Formula  Symmetry  Method  Result
Ho₃Cu₄Sn₄  Immm  DFT (r2SCAN)  minimum Cu–Cu interatomic distance 2.59 Å; shortest Cu–Sn distance 2.60 Å; shortest Ho–Sn distance 3.02 Å
Au₅Zn₃In  P6₃/mcm  DFT (r2SCAN)  shortest Au–Zn distance 2.56 Å; shortest Au–In distance 2.86 Å; minimum Au–Au interatomic distance 2.87 Å
CuInTiSe₃  P2₁/m  DFT (r2SCAN)  shortest Cu–Se distance 2.39 Å; shortest Ti–Se distance 2.49 Å; shortest In–Se distance 3.09 Å
Hf5Ti  P-62m  DFT (r2SCAN)  shortest Hf–Ti distance 3.06 Å; minimum Hf–Hf interatomic distance 3.08 Å
SmAg₂In  Fm-3m  DFT (r2SCAN)  shortest Ag–In distance 3.04 Å; shortest Sm–Ag distance 3.04 Å
Li₂Pb₃USe₆  C2/m  r2SCAN+rVV10  shortest U–Se distance 2.82 Å; shortest Li–Se distance 2.84 Å; shortest Pb–Se distance 3.00 Å
RbIn₅Br₆  C2/m  r2SCAN+rVV10  shortest In–Br distance 3.21 Å; shortest Rb–Br distance 3.34 Å
Ti₃Se  P4₂/n  DFT (r2SCAN)  shortest Ti–Se distance 2.53 Å
Yb₅Au₃  I4/mcm  DFT (r2SCAN)  minimum Au–Au interatomic distance 2.87 Å; shortest Yb–Au distance 2.99 Å
ordered FeTe₀.₅S₁.₅  Pm  DFT (r2SCAN)  shortest Fe–S distance 2.26 Å; shortest Te–S distance 2.46 Å
HgPdTeO₆  P-31c  DFT (r2SCAN)  shortest Te–O distance 1.94 Å; shortest Pd–O distance 2.00 Å; shortest Hg–O distance 2.36 Å
ordered Ba₀.₃₇₅Sr₀.₅Ca₀.₁₂₅  Immm  DFT (r2SCAN)  minimum Sr–Sr interatomic distance 4.02 Å; shortest Sr–Ca distance 4.04 Å; minimum Ba–Ba interatomic distance 4.12 Å